harmonic transition-state theory on RPBE//rev-vdW-DF2 predicts that the reaction AlH(N(CH3)2)* → AlH* + N(CH3)2* on Al-terminated γ-TiAl(110) has a log10 of the rate constant of the forward reaction in s⁻¹ at 200 °C of 6.1, a log10 of the rate constant of the forward reaction in s⁻¹ at 300 °C of 7.3, a log10 of the rate constant of the forward reaction in s⁻¹ at 400 °C of 8.2 and a base-10 logarithm of the per-site reverse rate constant in s⁻¹ at 300 °C and unit coverages of 9.6.

rev-vdW-DF2//r²SCAN+rVV10 gives the etch step (*N)2SiF2 + H(g) → (*N)SiF2• + *NH (H• breaking the Si-N back bond, from the N side; once the site has reacted with 1 HF; the site also has a dative bond to *NH2) on β-Si$_{3}$N$_{4}$(0001) surface with 6.0 NH$_{2}$ and 6.0 NH groups per nm² (surface unit cell of 1.50 nm²) (remark: r2SCAN+rVV10 missed its lab check on barriers; its electronic state is in doubt; semilocal DFT tends to lower or remove radicals' barriers) a reverse barrier of 0.53 eV.

PBE0-D3(BJ)//ωB97X-D3(BJ) predicts that the insertion reaction VOCl$_{3}$ + SiH$_{2}$ → VO(SiH$_{2}$Cl)Cl$_{2}$ in the gas phase (remark: the same calculation in ωB97M-V missed its lab check on activation energies) has a singlet TS enthalpy relative to isolated reactants (T = 298 K) of -39.9 kJ mol⁻¹.

transition-state theory on optB88-vdW//r²SCAN+rVV10 predicts that trimethylgallium adsorbed on a full inhibitor layer of aniline (bound by aniline + OH* → C6H6N* + H2O; 4.5 per nm²), less one molecule per cell, on amorphous Al2O3 with 7.2 OH per nm² (1.11 nm² cell, gas at 10 Pa) (remark: not checked against measurements; one patch of a glass that a learned potential made; the slab has a lower form; with estimated vibrations) has a log10 of the equilibrium fractional coverage by the intact molecule at 250 °C, ignoring reactions of -3.0.

PBE0-D3(BJ) on r²SCAN+rVV10 geometries gives the reaction P=O + NH3 → P(NH2)-OH of one molecule with one P=O bond in PSG with a 1:8 P:Si atomic ratio (modeled as Si$_{32}$P$_{4}$O$_{74}$) (at one 1.45 Å bond picked for a low transition state and for a low product, with the attacked P bonded to 4 O, and the double bond's O to 1 P) (remark: barely checked against measurements; the glass is a bond-switching model; probably about 0.2 eV too low, to judge by coupled cluster on molecules) a ΔE‡ (relative to the separated gas molecule and glass) of 1.28 eV.

transition-state theory on HSE06-D3(BJ)//r²SCAN+rVV10 gives the reaction AsH3(g) → AsH2* + H* (dissociative adsorption) at the two atoms of the upper terrace's last dimer (bare Si and bare Si) on otherwise H-covered Si(001)-2×1 with rebonded SB steps (4.73 nm² cell) (remark: r2SCAN+rVV10 missed its lab check on barriers) a log10 of the number of barrier crossings per second per free site from the gas at 1 Torr, 400 °C of 4.4, a log10 of the number of barrier crossings per second per free site from the gas at 1 Torr, 600 °C of 4.0, a log10 of the number of barrier crossings per second per free site from the gas at 1 Torr, 800 °C of 3.8, a log10 of the number of barrier crossings per second per free site from the gas at 1 Torr, 1000 °C of 3.7, a log k (base 10, s⁻¹) referenced to the adsorbed state, T = 400 °C of 9.5 and a log k (base 10, s⁻¹) referenced to the adsorbed state, T = 600 °C of 10.2.

PBEsol on r²SCAN+rVV10 geometries gives the rutile polymorph of TiO$_{2}$ ((111) epi film, biaxial strain +1%, SG C2/c, ideal rutile axes a ≤ b) (remark: this method missed its lab check; its symmetry isn't settled) an ion-clamped dielectric constant in the a direction of 7.24, an electronic dielectric constant ε$_{∞}$ along b of 7.24 and a cc component of the high-frequency dielectric tensor ε$_{∞}$ of 8.82.

PBEsol on HSE06 geometries gives a vacancy of O next to a vacancy of O in cubic Y2O3 in Ia-3 (charge +1, spin 1/2, about C2 symmetry, nucleus: Y with 4 O at 2.23 to 2.24 Å, with the most spin) (remark: hardly checked against measurements for such a metal; the orbital term is left out, and may be large; the isotropic part lacks core polarization) an isotropic part of the ⁸⁹Y hyperfine tensor of 7.22 MHz and an A$_{dip}$(⁸⁹Y) (A∥ = A$_{iso}$ + 2A_dip) of -6.06 MHz.

ωB97M(2)//PBE0-D3(BJ) predicts that the gas-phase reaction SnMe3F → SnMe2F + Me has an enthalpy of bond dissociation at 298 K of 298.0 kJ mol⁻¹.

ωB97M-V//PBE0-D3(BJ) predicts that gaseous HfCl2 (remark: spin-contaminated) has a spin multiplicity of the ground state of 1.

PBE0-D3(BJ)/SMD//B3LYP-D4 with 12 explicit outer waters predicts that the aqueous equilibrium [Al(H2O)6]³⁺ + C4H5NO4²⁻ ⇌ [Al(C4H5NO4)(H2O)3]⁺ + 3 H2O (ligand, in any protonation state: L-aspartate) (remark: the same calculation in ωB97M-V/SMD missed its lab check; the method's mean absolute error on like measurements is 2.2 log units) has a log10 of the association constant at 25 °C of 14.5.

RPBE + dilute-defect thermodynamics predicts that $\mathrm{Co_{i}}$ in cobalt disilicide in Fm-3m, #225 (lowest-energy non-dumbbell interstitial found, in an open site) (remark: not checked against measurements) has an apparent defect formation energy at 300 °C, stoichiometric composition of 0.61 eV, an E$_{f}$^eff (300 °C, 0.2 at.% excess Co) of 0.00 eV and an E$_{f}$^eff (300 °C, 0.2 at.% excess Si) of 0.97 eV.

HSE06 gives $\mathrm{H_{i}}$ in ordered Hf$_{0.5}$Zr$_{0.5}$O$_{2}$ in Pc, #7 (polar orthorhombic phase, Hf and Zr in alternate (001) planes, charge 0, spin 1/2, about C1 symmetry, nucleus: Zr with 7 O at 2.10 to 2.29 Å and 1 H at 2.56 Å, with the most spin) (remark: hardly checked against measurements for such a metal; this charge is never the stable one; much of the isotropic part may be the PAW potential's error; the isotropic part is numerically unsure by about 3 MHz; the orbital term is left out, and may be large; the isotropic part lacks core polarization) a zirconium-91 principal hyperfine coupling (smallest in magnitude) of 12.1 MHz, a ⁹¹Zr principal hyperfine coupling constant of intermediate magnitude of 62.2 MHz and a largest-magnitude principal value of the ⁹¹Zr hyperfine tensor of 65.6 MHz.

rev-vdW-DF2//r²SCAN+rVV10 gives the reaction MoOCl4 → MoOCl3* + Cl* at a full inhibitor layer of acetic acid (bound by AcOH → C2H3O* + O* + ½ H2; 3.9 per nm²) on bare Mo(110) (1.54 nm² cell) (remark: not checked against measurements; other bonds change too) a reaction energy with the products still adsorbed, referenced to the separated reactants of -2.93 eV.

PBEsol predicts that the tetragonal (P42/nmc) phase of Hf$_{0.5}$Zr$_{0.5}$O$_{2}$ doped with Ga on 6.25% of cation sites, with 1.56% of the O sites vacant for charge compensation (unstressed, disorder represented by a single Hf$_{15}$Zr$_{15}$Ga$_{2}$O$_{63}$ quasirandom cell) (remark: not checked against measurements) has an ε$_{∞}$ (mean) of 5.31.

LC-ωPBE-D3(BJ)/SMD//B3LYP-D4 predicts that the aqueous cleavage of the Ge-Ge bond of GeH(SiH3)2-GeH3 (a cluster model of SiGe) by OH⁻ (3 further explicit waters, etchant at 1 mol/L, direct path with no adduct) (remark: this method missed its lab check) has a free energy of the pre-reaction complex with respect to the isolated reactants at 25 °C of 34.6 kJ mol⁻¹, a G$_{TS1}$ − ΣG(isolated reactants) at 25 °C (forming Ge–O and breaking Ge–Ge with H transfer) of 105.7 kJ mol⁻¹, a free energy at 25 °C of the bond-cleaved intermediate with a new group on the centre, relative to the isolated reactants of 105.9 kJ mol⁻¹, a Gibbs free energy change from the isolated reactants to the second transition state (hydrogen transfer) at 25 °C of 127.3 kJ mol⁻¹ and a ΔG(separated reactants → product complex) at 25 °C of 51.7 kJ mol⁻¹.

r2SCAN predicts that $\mathrm{B_{i}}$ in nickel monoaluminide in Pm-3m, #221 (remark: not checked against measurements) has a formation energy above that of the most favorable B site, at the Ni-rich extreme where the formation energy of a native defect falls to zero of 1.89 eV, a formation energy above that of the most favorable B site, at the Al-rich extreme where the formation energy of a native defect falls to zero of 1.22 eV and a relative formation energy of B (most stable site = 0) at chemical potentials midway between the two limits of 1.38 eV.

scalar-relativistic r²SCAN predicts that an isolated Ar⁰–Ar⁰ atom pair (lowest-lying state found, unrestricted orbitals) has a N$_{α}$ − N$_{β}$ at R = 0.15 Å of 2, a N$_{α}$ − N$_{β}$ at R = 0.2 Å of 4, a N$_{α}$ − N$_{β}$ at R = 0.25 Å of 4, a N$_{α}$ − N$_{β}$ at R = 0.3 Å of 2, a N$_{α}$ − N$_{β}$ at R = 0.35 Å of 2 and a N$_{α}$ − N$_{β}$ at R = 0.4 Å of 2.

r²SCAN-D4//ωB97X-D3(BJ) predicts that the EI fragmentation SiF$_{3}$(NH$_{3}$) + e⁻ → [NH$_{3}$]⁺ + SiF$_{3}$ + 2e⁻ (gas phase) (remark: not checked against measurements) has an E$_{th}$ (thermochemical, 0 K) of 10.44 eV.

r2SCAN gives $\mathrm{Ru_{i}}$ diffusion in hafnium in P6$_{3}$/mmc, #194 (remark: not checked against measurements; a lower path may be missing; activation energies built on it missed their lab check) a migration energy along [001] of 0.24 eV and a migration barrier in all three dimensions of 0.32 eV.

rev-vdW-DF2//r²SCAN+rVV10 gives ZrCp2Cl2 adsorbed on α-cristobalite SiO2(101) with 4.9 single silanols per nm² (undissociated, 0.61 molecules/nm²) (remark: the same calculation in r2SCAN+rVV10 missed its lab check) an energy of adsorption, negative when adsorption is favorable of -0.80 eV.

r2SCAN predicts that the nitrogen-on-oxygen substitutional defect in amorphous indium-gallium-zinc oxide (In:Ga:Zn molar ratio of 1:3:2) (O site, originally CN = 3 with r(O–Ga) = 1.85, 1.87, 1.89 Å) (remark: a learned potential made the glass; not checked against measurements, and a related check on crystals missed; a single hole may be bound too weakly; one site in one model) has a charge-state transition level (+1/0) under the CBM of 1.33 eV, a charge-state transition level (0/-1) under the CBM of 1.03 eV, a charge-state transition level (+1/0) referenced to the VBM of 0.26 eV and a charge-state transition level (0/-1) referenced to the VBM of 0.56 eV.

optB88-vdW//r²SCAN+rVV10 predicts that RuO4 adsorbed on a full inhibitor layer of 1,2,4-triazole (bound by triazole → C2H2N3* + ½ H2; 5.6 per nm²) on clean (100) surface of TiN (1.78 nm² surface unit cell) (remark: not checked against measurements) has an energy of molecular adsorption, with negative values meaning bound of -0.54 eV.

scalar-relativistic r²SCAN gives a neutral Cr atom interacting with a neutral Zr atom in vacuum (lowest-lying state found, unrestricted orbitals) (remark: spin-contaminated, so the true ground state's may differ) a N$_{α}$ − N$_{β}$ at R = 0.3 Å of 2, a N$_{α}$ − N$_{β}$ at R = 0.7 Å of 0.00, a N$_{α}$ − N$_{β}$ at R = 1.8 Å of 2 and a N$_{α}$ − N$_{β}$ at R = 2 Å of 2.

HISS gives the nitrogen-on-oxygen substitutional defect in amorphous indium-gallium-zinc oxide (In:Ga:Zn molar ratio of 2:1:3) (oxygen position formerly bound to gallium (1.89 Å) and indium (2.09, 2.19 Å), electron chemical potential at the CBM, atomic references ½N$_{2}$ and ½O$_{2}$) (remark: a learned potential made the glass; not checked against measurements, and a related check on crystals missed; a single hole may be bound too weakly; one site in one model; may include the glass's own relaxation) an E$_{f}$ (q = 0) of 4.50 eV.

RPBE ΔSCF on r²SCAN+rVV10 geometries predicts that a C atom (bonded to O and 2 C, and to Co of the surface; one of 2 alike) of intact adsorbed acetylacetone (enol) on adsorbate-free Co (0001) facet (adsorbed at a surface density of 1.19 × 10¹⁴ per cm²) (remark: not checked against measurements) has a core-level C 1s binding-energy shift (relative to C bonded to O and 2 C in gaseous Hacac, 1.31, 1.38 and 1.49 Å from its heavy neighbours, after adding the adsorbate-free surface's work function) of -2.47 eV.

scalar-relativistic PBE0 gives a neutral S atom interacting with a neutral Pb atom in vacuum (lowest state identified, atoms colliding head-on, vs. initial relative kinetic energy) (remark: not checked against measurements; lacks spin-orbit coupling, which matters here) a closest-approach distance at 1 eV of 1.771 Å, a closest-approach distance at 3 eV of 1.714 Å, a closest-approach distance at 10 eV of 1.580 Å, a closest-approach distance at 30 eV of 1.379 Å and a closest-approach distance at 100 eV of 1.101 Å.

HSE06 on r²SCAN geometries gives an O atom (neighbours Zn at 1.92 Å (which has 4 O), In at 2.16 Å (5 O), In at 2.38 Å (4 O), In at 2.41 Å (6 O); 2.63 Å from the defect) at an O vacancy holding one H (charge 0; as H on metal; the missing O was bonded to 2 In and 2 Zn; nearest metals In at 2.1 Å, Zn at 2.4 Å, In at 2.4 Å, Zn at 2.6 Å and Ga at 4.1 Å) in low-density amorphous structure of InGaZnO$_{4}$ at 5.24 grams per cubic centimetre (remark: not checked against measurements; a learned potential made the glass; this form is never the stable one in HSE06) an A$_{iso}$(¹⁷O) of -52.7 MHz, a ¹⁷O hyperfine principal value (smallest in magnitude) of -40.5 MHz, a principal ¹⁷O HFCC (middle in magnitude) of -41.1 MHz and a ¹⁷O hyperfine tensor eigenvalue of greatest magnitude of -76.4 MHz.

r²SCAN+rVV10 gives w-AlN:Sc with Sc at 25% of cation sites (unstressed, disorder represented by a single Al$_{36}$Sc$_{12}$N$_{48}$ quasirandom cell) an Al effective coordination number of 4.0, a mean Al bond length of 1.901 Å, a Sc effective coordination number of 4.0, a mean Sc bond length of 2.072 Å, a N effective coordination number of 3.8 and a mean N bond length of 1.930 Å.

DD-RSH-CAM gives $\mathrm{Sb_{Sr}}$ in tausonite (strontium titanate) a charge-state transition level (+3/+1) referenced to the VBM of 1.85 eV and a charge-state transition level (+3/+1) under the CBM of 2.42 eV.

ωB97M-V//ωB97X-D3(BJ) predicts that the gas-phase dissociative electron attachment e⁻ + HfCl2(OMe) → HfCl2 + OCH3⁻ (remark: not checked against measurements) has an E$_{th}$ (thermochemical, 0 K) of 3.62 eV.

rev-vdW-DF2 gives surface decomposition of CH$_{3}$CH$_{2}$CHC* to CH$_{3}$CHCHC* + H* on the Si termination of TiSi$_{2}$(111) in the C54 phase a TS C···H distance (bond cleavage) of 1.88 Å, a magnitude of the imaginary vibrational wavenumber at the saddle point, slab kept rigid of 62 1/cm, a total net Bader charge of the adsorbed species in the TS geometry of -2.12 e and a zero-point energy correction to the forward activation energy of -0.13 eV.